At the r2SCAN meta-GGA level, ordered In0.5Ga0.5N (P-6m2) shows a mean atomic volume of 13.2 Å³/atom.